At the r2SCAN level, the (100) surface of NaPrTiO4 (space group P4/nmm) (3.7 Å film) shows an ionization potential of 3.35 eV. At the r2SCAN level, the (001) surface of Pb5Se4Te (space group Immm) (10.9 Å film) shows an ionization potential of 4.64 eV. At the r2SCAN level, the (11-20) surface of B4P2AsSb (space group R3m) (8.4 Å film) shows an ionization potential of 5.22 eV. At the vdW-DF level, the ScInZnSe3(110) surface (space group #63) (film thickness 11.2 Å) shows an ionization potential of 5.15 eV.